Calculated properties

ScMg2 (C2/m) by r²SCAN -> ρ × λ (worst axis) 24.8 ×10⁻¹⁶ Ω m²